Simulation summary

With DD-PBE0 on HSE06 geometries, we obtain for the point defect Cu(i) in zinc-blende SiGe (space group F-43m, #216) (an ordered alloy, charge 0, spin 1/2, about Td symmetry, nucleus: Cu with 4 Si at 2.45 Å and 6 Ge at 2.80 to 2.81 Å, part of the defect and with the most spin) (remark: not checked against measurements; probably depends on the cell's size) a quadrupole coupling eQVzz/h of ⁶³Cu of 0.00 MHz.